Calculated properties

r2SCAN meta-GGA run on TbCu₃S₃ (#148) finished: shear modulus = 38 GPa, Young's modulus = 99 GPa
r2SCAN meta-GGA run on Ta2Co (I4/mcm), (321) surface, no spin finished: surface energy = 3.01 J/m²
r2SCAN+rVV10 run on KLiZnS₂(103) (#119) finished: surface energy = 0.51 J/m²
HSEsol run on pyrite-type CdSe₂ (#205) finished: volume = 23.9 Å³ per atom